{"compound": "ReNb3S4Se4", "space_group": "P3m1, trigonal", "system": "+2% equibiaxial strain in (0001)", "method": "GFN1-xTB (tight binding)", "remark": "doubtful: it relaxed to a cell whose proportions differ from the given one's by over 8%", "mean atomic volume [Å3/atom]": 17.6}